Sr2HfTaO6 in P4/mmm by MACE-MPA-0 (machine-learned potential) → shear modulus (Hill average) 78.34 GPa, Young's modulus (Hill average) 202.7 GPa, elastic constant C11 261.1 GPa, elastic constant C12 142.4 GPa, elastic constant C13 85.29 GPa, elastic constant C33 324.9 GPa
Mg2Zn3O5 in R-3m, at a pressure of 6 GPa by DFT-PBE → mean electron mass 0.26 m_e